Calculated properties

At the AMSET without the carriers' screening of phonons (r2SCAN's bands fitted to HSE06's, with spin-orbit coupling) level, Co4Ge3Sb6Te3 (R-3) (temperature: 300, bands: hse06, carriers: electrons, doping: 19) shows a Seebeck coefficient with 10¹⁹ electrons per cm³ at 300 K by AMSET of -435 μV/K, a peak power factor with electrons at 300 K by AMSET of 62.7 μW/(cm K²), a peak power factor with electrons at 300 K by AMSET along the best axis of 65.7 μW/(cm K²), a ratio of the best axis's peak power factor with electrons at 300 K by AMSET to the worst axis's at that doping of 1.2 and a peak figure of merit with electrons at 300 K for an assumed lattice of 1.01. At the AMSET (r2SCAN's bands fitted to HSE06's, with spin-orbit coupling) level, Zn2GaSbO6 (R3) (temperature: 300, bands: hse06, carriers: electrons, doping: 19) shows a Seebeck coefficient with 10¹⁹ electrons per cm³ at 300 K by AMSET of -110 μV/K, a peak power factor with electrons at 300 K by AMSET of 3.3 μW/(cm K²), a peak power factor with electrons at 300 K by AMSET along the best axis of 3.3 μW/(cm K²), a ratio of the best axis's peak power factor with electrons at 300 K by AMSET to the worst axis's at that doping of 1.0 and a peak figure of merit with electrons at 300 K for an assumed lattice of 0.09. According to AMSET without the carriers' screening of phonons (r2SCAN's bands fitted to HSE06's, with spin-orbit coupling), Be3As2 (I-42d) (temperature: 300, bands: hse06, carriers: electrons, doping: 19) has a Seebeck coefficient with 10¹⁹ electrons per cm³ at 300 K by AMSET of -144 μV/K, a peak power factor with electrons at 300 K by AMSET of 5.2 μW/(cm K²), a peak power factor with electrons at 300 K by AMSET along the best axis of 6.6 μW/(cm K²), a ratio of the best axis's peak power factor with electrons at 300 K by AMSET to the worst axis's at that doping of 2.7 and a peak figure of merit with electrons at 300 K for an assumed lattice of 0.14. At the AMSET without the carriers' screening of phonons (r2SCAN's bands fitted to HSE06's, with spin-orbit coupling) level, BaGe2As2 (P4_2mc) (temperature: 300, bands: hse06, carriers: electrons, doping: 19) shows a Seebeck coefficient with 10¹⁹ electrons per cm³ at 300 K by AMSET of -258 μV/K, a peak power factor with electrons at 300 K by AMSET of 14.0 μW/(cm K²), a peak power factor with electrons at 300 K by AMSET along the best axis of 17.3 μW/(cm K²), a ratio of the best axis's peak power factor with electrons at 300 K by AMSET to the worst axis's at that doping of 2.3 and a peak figure of merit with electrons at 300 K for an assumed lattice of 0.33. According to AMSET (r2SCAN's bands fitted to HSE06's, with spin-orbit coupling), PbGa4Ge3Sb4O24 (Pmm2) (temperature: 300, bands: hse06, carriers: electrons, doping: 19) has a Seebeck coefficient with 10¹⁹ electrons per cm³ at 300 K by AMSET of -108 μV/K, a peak power factor with electrons at 300 K by AMSET of 3.4 μW/(cm K²), a peak power factor with electrons at 300 K by AMSET along the best axis of 3.9 μW/(cm K²), a ratio of the best axis's peak power factor with electrons at 300 K by AMSET to the worst axis's at that doping of 1.3 and a peak figure of merit with electrons at 300 K for an assumed lattice of 0.10. At the AMSET without the carriers' screening of phonons (r2SCAN's bands fitted to HSE06's, with spin-orbit coupling) level, OsSb2 (Pnnm) (temperature: 300, bands: hse06, carriers: electrons, doping: 19) shows a Seebeck coefficient with 10¹⁹ electrons per cm³ at 300 K by AMSET of -292 μV/K, a peak power factor with electrons at 300 K by AMSET of 16.0 μW/(cm K²), a peak power factor with electrons at 300 K by AMSET along the best axis of 21.2 μW/(cm K²), a ratio of the best axis's peak power factor with electrons at 300 K by AMSET to the worst axis's at that doping of 2.5 and a peak figure of merit with electrons at 300 K for an assumed lattice of 0.34. At the AMSET without the carriers' screening of phonons (r2SCAN's bands fitted to HSE06's, with spin-orbit coupling) level, YInTeSe (R3m) (temperature: 300, bands: hse06, carriers: electrons, doping: 19) shows a Seebeck coefficient with 10¹⁹ electrons per cm³ at 300 K by AMSET of -365 μV/K, a peak power factor with electrons at 300 K by AMSET of 10.2 μW/(cm K²), a peak power factor with electrons at 300 K by AMSET along the best axis of 14.6 μW/(cm K²), a ratio of the best axis's peak power factor with electrons at 300 K by AMSET to the worst axis's at that doping of 10.0 and a peak figure of merit with electrons at 300 K for an assumed lattice of 0.24.